Computed values

RuTi<sub>3</sub>(010) surface (Immm), 8.9 Å thick film by DFT (PBEsol) -> vacuum work function 4.54 eV
GaIn<sub>2</sub>Ba(010) surface (Amm2), 5.0 Å thick film by r2SCAN meta-GGA -> vacuum work function 3.32 eV
Al, (0001) film, about 14 Å thick, with Ti for the outermost Al by DFT (PBEsol) -> vacuum work function 4.55 eV
BiPdCa, slab cut parallel to the (110) plane, roughly 7 Å in thickness, outermost Ca sites occupied by Sr by DFT-LDA -> vacuum work function 3.48 eV